Computed values

1. Zn at an Ti site in a-TiSi, site-averaged: RPBE on r2SCAN geometries (remark: not checked against measurements; a learned potential made the glass; some hops end in hardly any well; only 2 sites gave a value; sites were chosen for an easy hop of the host's atom) barrier to hop into a neighbouring Ti vacancy 0.19 eV
2. Ti-site V in amorphous Ti42Si8N50, site-averaged: PBEsol on r2SCAN geometries (remark: not checked against measurements; a learned potential made the glass; other atoms move most in some hops; sites were chosen for an easy hop of the host's atom) barrier to hop into a neighbouring Ti vacancy 1.32 eV, activation energy of the vacancy hop relative to Ti's own (barrier difference less binding) 0.18 eV
3. Pt at an Ti site in a-Ti47N33O20, site-averaged: RPBE on r2SCAN geometries (remark: not checked against measurements; a learned potential made the glass; other atoms move most in some hops; some hops don't start from their lowest state; only 1 site gave a value; sites were chosen for an easy hop of the host's atom) barrier to hop into a neighbouring Ti vacancy 0.54 eV